| Crystal | System | Theory | Remark | Result |
|---|---|---|---|---|
| a-GaZnO (Ga:Zn = 1:5) | O atom (of a hydroxyl; neighbours Zn at 1.92 Å (which has 4 O), Zn at 2.08 Å (5 O), Zn at 2.09 Å (4 O); H at 1.003 Å; 1.0 Å from the defect) at interstitial H (charge +1; as a hydroxyl; nearest metals Zn at 2.5 Å, Zn at 2.6 Å, Zn at 2.6 Å, Zn at 2.7 Å and Zn at 2.7 Å), 1 eV broadening, energy scale calibrated to ZnO's measured peak | r2SCAN with half a core hole | not checked against measurements; a learned potential made the glass; includes a lasting rearrangement of the glass | absolute height of the 1st of 3 peaks in the oxygen K-edge absorption spectrum 0.72 Mb; cross section at the 2nd of 3 maxima in the O K-edge NEXAFS 1.43 Mb; peak absorption cross section σ_peak at the oxygen K edge (3rd peak out of 3) 0.66 Mb |
| amorphous In-Zn oxide (In:Zn = 5:1) | O atom (neighbours In at 2.10 Å (which has 5 O), In at 2.12 Å (5 O), In at 2.33 Å (6 O), Zn at 2.46 Å (5 O)), defect-free, quenched sample 2, 1 eV broadening, energy scale calibrated to ZnO's measured peak | r2SCAN with a full core hole | not checked against measurements; a learned potential made the glass | absolute height of the 1st of 3 peaks in the oxygen K-edge absorption spectrum 1.27 Mb; cross section at the 2nd of 3 maxima in the O K-edge NEXAFS 0.63 Mb; peak absorption cross section σ_peak at the oxygen K edge (3rd peak out of 3) 0.40 Mb |
| amorphous InGaZnO4 with a low mass density of 5.53 g cm⁻³ | O atom (neighbours Ga at 1.91 Å (which has 4 O), Zn at 1.98 Å (4 O), Zn at 2.12 Å (4 O), Zn at 2.13 Å (5 O); 2.46 Å from the defect) at an O vacancy (charge +2; the missing O was bonded to 1 In, 1 Ga and 2 Zn; nearest metals Zn at 1.5 Å, Ga at 2.3 Å, In at 2.4 Å, Ga at 3.2 Å and Zn at 3.3 Å), 1 eV broadening, energy scale calibrated to ZnO's measured peak | LAK with a full core hole on r2SCAN geometries | not checked against measurements; a learned potential made the glass | absolute height of the 1st of 3 peaks in the oxygen K-edge absorption spectrum 1.16 Mb; cross section at the 2nd of 3 maxima in the O K-edge NEXAFS 1.02 Mb; peak absorption cross section σ_peak at the oxygen K edge (3rd peak out of 3) 0.41 Mb |
| amorphous InGaZnO_x (In/Ga/Zn molar ratio 10/1/1) | O atom (neighbours Ga at 2.03 Å (which has 5 O), In at 2.11 Å (6 O), In at 2.16 Å (6 O)), defect-free, quenched sample 6, rearranged to a lower form, 1 eV broadening, energy scale calibrated to ZnO's measured peak | r2SCAN with a full core hole | not checked against measurements; a learned potential made the glass | absolute height of the 1st of 5 peaks in the oxygen K-edge absorption spectrum 1.20 Mb; cross section at the 2nd of 5 maxima in the O K-edge NEXAFS 0.67 Mb; peak absorption cross section σ_peak at the oxygen K edge (3rd peak out of 5) 0.51 Mb; O K-edge absorption cross section at the 4th of 5 peaks 0.52 Mb; O K-edge absorption cross section at the 5th of 5 peaks 0.46 Mb |
| amorphous In-Ga-Zn oxide (In:Ga:Zn = 2:3:1) | O atom (neighbours Ga at 1.96 Å (which has 5 O), Zn at 1.98 Å (4 O), In at 2.07 Å (5 O), In at 2.48 Å (6 O)), defect-free, quenched sample 2, 1 eV broadening, energy scale calibrated to ZnO's measured peak | LAK with a full core hole on r2SCAN geometries | not checked against measurements; a learned potential made the glass | absolute height of the 1st of 3 peaks in the oxygen K-edge absorption spectrum 0.91 Mb; cross section at the 2nd of 3 maxima in the O K-edge NEXAFS 0.70 Mb; peak absorption cross section σ_peak at the oxygen K edge (3rd peak out of 3) 0.46 Mb |
| a-InZnO (In:Zn = 2:1) | O atom (neighbours In at 2.01 Å (which has 4 O), In at 2.07 Å (6 O), In at 2.14 Å (5 O)), defect-free, quenched sample 2, 1 eV broadening, energy scale calibrated to ZnO's measured peak | r2SCAN with half a core hole | not checked against measurements; a learned potential made the glass | absolute height of the 1st of 4 peaks in the oxygen K-edge absorption spectrum 0.90 Mb; cross section at the 2nd of 4 maxima in the O K-edge NEXAFS 0.82 Mb; peak absorption cross section σ_peak at the oxygen K edge (3rd peak out of 4) 0.72 Mb; O K-edge absorption cross section at the 4th of 4 peaks 0.48 Mb |
| amorphous InGaZnO_x (In/Ga/Zn molar ratio 2/1/2) | O atom (of a hydroxyl; neighbours Zn at 1.96 Å (which has 4 O), Zn at 1.96 Å (4 O), Zn at 2.19 Å (5 O); H at 0.978 Å; 0.98 Å from the defect) at interstitial H (charge +1; as a hydroxyl; nearest metals Zn at 2.4 Å, Zn at 2.5 Å, Zn at 2.5 Å, In at 2.6 Å and In at 3.0 Å), 1 eV broadening, energy scale calibrated to ZnO's measured peak | LAK with a full core hole on r2SCAN geometries | not checked against measurements; a learned potential made the glass; includes a lasting rearrangement of the glass | absolute height of the 1st of 3 peaks in the oxygen K-edge absorption spectrum 1.37 Mb; cross section at the 2nd of 3 maxima in the O K-edge NEXAFS 1.29 Mb; peak absorption cross section σ_peak at the oxygen K edge (3rd peak out of 3) 0.50 Mb |
| a-InGaO (In:Ga = 1:2) | O atom (of a hydroxyl; neighbours Ga at 1.87 Å (which has 4 O), Ga at 1.96 Å (6 O); H at 0.976 Å; 0.98 Å from the defect) at interstitial H (charge +1; as a hydroxyl; nearest metals Ga at 2.4 Å, Ga at 2.5 Å, In at 3.0 Å, Ga at 3.2 Å and Ga at 3.3 Å), 1 eV broadening, energy scale calibrated to ZnO's measured peak | LAK with a full core hole on r2SCAN geometries | not checked against measurements; a learned potential made the glass; includes a lasting rearrangement of the glass | maximum cross section σ_max of the sole O K-edge absorption peak 1.75 Mb |
| amorphous InGaZnO_x (In/Ga/Zn molar ratio 2/1/3) | O atom (neighbours Zn at 1.94 Å (which has 4 O), Zn at 2.00 Å (5 O), Zn at 2.04 Å (4 O), Zn at 2.17 Å (5 O)), defect-free, quenched sample 7, 1 eV broadening, energy scale calibrated to ZnO's measured peak | r2SCAN with half a core hole | not checked against measurements; a learned potential made the glass | absolute height of the 1st of 4 peaks in the oxygen K-edge absorption spectrum 1.18 Mb; cross section at the 2nd of 4 maxima in the O K-edge NEXAFS 0.59 Mb; peak absorption cross section σ_peak at the oxygen K edge (3rd peak out of 4) 0.48 Mb; O K-edge absorption cross section at the 4th of 4 peaks 0.46 Mb |
| a-GaZnO (Ga:Zn = 2:1) | O atom (neighbours Ga at 1.82 Å (which has 4 O), Ga at 1.89 Å (5 O), Ga at 2.00 Å (5 O)), defect-free, quenched sample 8, 1 eV broadening, energy scale calibrated to ZnO's measured peak | LAK with a full core hole on r2SCAN geometries | not checked against measurements; a learned potential made the glass | absolute height of the 1st of 3 peaks in the oxygen K-edge absorption spectrum 0.95 Mb; cross section at the 2nd of 3 maxima in the O K-edge NEXAFS 0.67 Mb; peak absorption cross section σ_peak at the oxygen K edge (3rd peak out of 3) 0.83 Mb |
| a-InGaO (In:Ga = 1:1) | mean spectrum of 8 random O atoms, defect-free, quenched sample 7, 1 eV broadening, energy scale calibrated to ZnO's measured peak | LAK with a full core hole on r2SCAN geometries | not checked against measurements; a learned potential made the glass | absolute height of the 1st of 2 peaks in the oxygen K-edge absorption spectrum 0.98 Mb; cross section at the 2nd of 2 maxima in the O K-edge NEXAFS 0.75 Mb |
| amorphous In-Ga-Zn oxide (In:Ga:Zn = 3:1:2) | O atom (of a hydroxyl; neighbours Zn at 1.92 Å (which has 4 O), Zn at 2.03 Å (5 O), Zn at 2.15 Å (4 O); H at 0.973 Å; 0.97 Å from the defect) at interstitial H (charge +1; as a hydroxyl; nearest metals Zn at 2.4 Å, Zn at 2.5 Å, Zn at 2.7 Å, Zn at 2.8 Å and Ga at 3.1 Å), 1 eV broadening, energy scale calibrated to ZnO's measured peak | r2SCAN with half a core hole | not checked against measurements; a learned potential made the glass | absolute height of the 1st of 2 peaks in the oxygen K-edge absorption spectrum 1.66 Mb; cross section at the 2nd of 2 maxima in the O K-edge NEXAFS 0.92 Mb |
| amorphous In-Ga-Zn oxide (In:Ga:Zn = 1:3:2) | O atom (neighbours Ga at 1.84 Å (which has 4 O), Zn at 1.90 Å (4 O), Zn at 1.91 Å (4 O); 3.25 Å from the defect) at an O vacancy (charge 0; the missing O was bonded to 2 In and 1 Ga; nearest metals In at 1.3 Å, In at 1.8 Å, Ga at 2.9 Å, Zn at 3.3 Å and Zn at 3.5 Å), 1 eV broadening, energy scale calibrated to ZnO's measured peak | r2SCAN with half a core hole | not checked against measurements; a learned potential made the glass | absolute height of the 1st of 3 peaks in the oxygen K-edge absorption spectrum 1.18 Mb; cross section at the 2nd of 3 maxima in the O K-edge NEXAFS 1.20 Mb; peak absorption cross section σ_peak at the oxygen K edge (3rd peak out of 3) 0.57 Mb |
| amorphous InGaZnO_x (In/Ga/Zn molar ratio 1/2/1) | O atom (neighbours Ga at 1.86 Å (which has 4 O), Ga at 1.86 Å (5 O), In at 2.25 Å (6 O)), defect-free, quenched sample 7, 1 eV broadening, energy scale calibrated to ZnO's measured peak | r2SCAN with a full core hole | not checked against measurements; a learned potential made the glass | absolute height of the 1st of 2 peaks in the oxygen K-edge absorption spectrum 1.07 Mb; cross section at the 2nd of 2 maxima in the O K-edge NEXAFS 1.00 Mb |
| a-InZnO (In:Zn = 1:2) | O atom (neighbours Zn at 1.98 Å (which has 4 O), Zn at 2.05 Å (4 O), Zn at 2.09 Å (5 O), In at 2.33 Å (5 O)), defect-free, quenched sample 5, 1 eV broadening, energy scale calibrated to ZnO's measured peak | r2SCAN with half a core hole | not checked against measurements; a learned potential made the glass | absolute height of the 1st of 2 peaks in the oxygen K-edge absorption spectrum 0.96 Mb; cross section at the 2nd of 2 maxima in the O K-edge NEXAFS 1.06 Mb |
| a-GaZnO (Ga:Zn = 5:1) | O atom (neighbours Ga at 1.80 Å (which has 4 O), Ga at 1.84 Å (3 O); 2.34 Å from the defect) at an O vacancy (charge 0; the missing O was bonded to 3 Ga; nearest metals Ga at 1.2 Å, Ga at 1.7 Å, Ga at 2.6 Å, Ga at 3.1 Å and Ga at 3.1 Å), 1 eV broadening, energy scale calibrated to ZnO's measured peak | r2SCAN with half a core hole | not checked against measurements; a learned potential made the glass; includes a lasting rearrangement of the glass | absolute height of the 1st of 4 peaks in the oxygen K-edge absorption spectrum 0.89 Mb; cross section at the 2nd of 4 maxima in the O K-edge NEXAFS 1.19 Mb; peak absorption cross section σ_peak at the oxygen K edge (3rd peak out of 4) 0.59 Mb; O K-edge absorption cross section at the 4th of 4 peaks 0.47 Mb |